{"compound": "indium replacing silicon at site 3 (surrounded by 2 Mo and 3 Si) in atomic plane 1 of sample 2 of an amorphous Mo0.33Si0.67 contact on silicon", "method": "r2SCAN (VASP, relaxed, spin orbit: False)", "segregation energy relative to the bulk [eV]": -1.22, "electron SBH shift [eV]": -0.0579, "volume change on adding the dopant [Å^3]": 8.94}
{"compound": "substitutional P on Si site 2 (3 Ge and 1 Si neighbors) in layer 4 of the a-Ti0.50(Si,Ge)0.50/Si0.5Ge0.5 interface (sample 4)", "method": "r2SCAN (VASP, relaxed)", "segregation energy relative to the bulk [eV]": -0.362, "electron SBH shift [eV]": -0.463, "volume change on adding the dopant [Å^3]": 4.15}
{"compound": "B for Si in plane 3 (site 4, with 4 Si as neighbours) at a contact of amorphous Ti0.50Si0.50 on Si, sample 14", "method": "r2SCAN (VASP, relaxed)", "segregation energy relative to the bulk [eV]": -0.498, "electron SBH shift [eV]": 0.295, "volume change on adding the dopant [Å^3]": -10.2}
{"compound": "P-doped a-Ti0.50Ge0.50/Ge contact (sample 1, dopant on Ge site 2 in plane 2, with 4 Ge neighbors)", "method": "HSE06+SOC", "segregation energy relative to the bulk [eV]": -0.609, "electron SBH shift [eV]": -0.283}
{"compound": "antimony replacing silicon at site 4 (surrounded by 3 Ti and 3 Si) in atomic plane 2 of sample 16 of an amorphous Ti0.50Si0.50 contact on silicon", "method": "r2SCAN (VASP, relaxed)", "segregation energy relative to the bulk [eV]": -1.23, "electron SBH shift [eV]": -0.176, "volume change on adding the dopant [Å^3]": 10.4}
{"compound": "As for Si in plane 3 (site 1, with 4 Si as neighbours) at a contact of amorphous Ti0.33Si0.67 on Si, sample 1", "method": "r2SCAN (VASP, relaxed)", "segregation energy relative to the bulk [eV]": -0.633, "electron SBH shift [eV]": -0.493, "volume change on adding the dopant [Å^3]": 1.54}
{"compound": "Al for Si in plane 1 (site 2, with 2 Ti and 2 Si as neighbours) at a contact of amorphous Ti0.50Si0.50 on Si, sample 10", "method": "r2SCAN (VASP, relaxed, k points: 3)", "segregation energy relative to the bulk [eV]": -1.16, "electron SBH shift [eV]": 0.176, "volume change on adding the dopant [Å^3]": 2.08}
{"compound": "In at film void site 1 (neighbors Ti ×3, Si ×6) in a-Ti0.50Si0.50/Si contact stack sample #11", "method": "r2SCAN (VASP, relaxed, spin orbit: False)", "segregation energy relative to the bulk [eV]": -1.52, "electron SBH shift [eV]": -0.134, "volume change on adding the dopant [Å^3]": 10.7}